formula & system & functional & remark & shortest bond length B-H [Å] & longest bond length B-H [Å] & bond length B-B [Å] \\
\hline
bare β-Si$_3$N$_4$ (0001) surface & B atom (bonded to 4 H and B; 2.9 Å above the adsorbate-free surface's top heavy atom) of intact adsorbed B2H6, surface coverage 0.67 nm⁻² & r²SCAN+rVV10 & the surface is metastable, as it has a lower form; at best metastable, as a reacted form is lower & 1.18 & 1.33 & 1.72 \\